| compound | functional | remark | result |
|---|---|---|---|
| WN(101̄0)/PbSe(100) | r2SCAN+rVV10 | this method failed a lab check: work of separation | work of separation W_sep 0.53 J/m² |
| Pnnm RuSb2(110) on P41212 TeO2(101) | r2SCAN+rVV10 | - | work of separation W_sep 0.61 J/m²; shortest nearest-neighbor distance across the interface 2.14 Å; interfacial dipole shift -0.11 eV |
| Ba₂CaWO₆(110)/AgAlSe₂(101) | r2SCAN+rVV10 | - | work of separation W_sep 1.29 J/m²; shortest nearest-neighbor distance across the interface 1.73 Å; interfacial dipole shift -3.49 eV |
| Ti₅Al₂C₃(0001)/ZrSiS(001) | r2SCAN+rVV10 | - | work of separation W_sep 2.91 J/m²; shortest nearest-neighbor distance across the interface 2.33 Å; work function difference (Ti₅Al₂C₃ minus ZrSiS) -0.04 eV |
| cubic TaN(100)/SnF₄(001) | r2SCAN+rVV10 | this method failed a lab check: work of separation | work of separation W_sep 2.12 J/m² |
| HfH₂(101)/CuBSe₂(110) | r2SCAN+rVV10 | this method failed a lab check: work of separation | work of separation W_sep 1.14 J/m² |
| BaMoO₃(111)/SrCO₃(100) | r2SCAN+rVV10 | this method failed a lab check: work of separation | work of separation W_sep 0.92 J/m² |
| TiAl(101) on a Sr-ended orthorhombic perovskite-type SrZrO₃(101) substrate | r2SCAN+rVV10 | this method failed a lab check: a work of adhesion's change between two substrates | work of separation W_sep 1.20 J/m²; min(W_sep, 2γ_metal) 1.20 J/m²; Young's contact angle 115 degrees |
| TaNi₃(001)/hexagonal BN(0001) | r2SCAN+rVV10 | this method failed a lab check: work of separation | work of separation W_sep 0.78 J/m² |
| TiRu(110)/hexagonal NbN(101̄0) | r2SCAN+rVV10 | - | work of separation W_sep 3.81 J/m²; shortest nearest-neighbor distance across the interface 1.94 Å; work function difference (TiRu minus NbN) -0.93 eV |
| VH₂(110)/AcBr₃(101̄1) | r2SCAN+rVV10 | this method failed a lab check: work of separation | work of separation W_sep 0.69 J/m² |
| bilayer SbS2 | r2SCAN+rVV10 | this method failed a lab check: work of separation | ideal work of separation 0.321 J/m² |